Computed values

Formula & Symmetry & Method & Remark & Result \\
\hline
Pb$_2$ZrHfO$_6$ & P4/mmm & SevenNet-0 (machine-learned potential) & without LO-TO splitting & highest zone-center phonon 737 cm-1 \\
LiYNCl & R3m & PBE+D3(BJ) & - & formation energy -1.70 eV/atom \\